DFT results

[r2SCAN+rVV10] Sb2TeS2 (C2/m), (100) surface: ionization energy = 5.38 eV
[r2SCAN+rVV10] Sb6O13 (Cm), (010) surface: ionization energy = 5.80 eV
[r²SCAN] (110) half-Heusler RuVSb surface (F-43m, #216): ionization energy = 4.41 eV
[r²SCAN] (110) double perovskite MoZnBa2O6 surface: ionization energy = 5.64 eV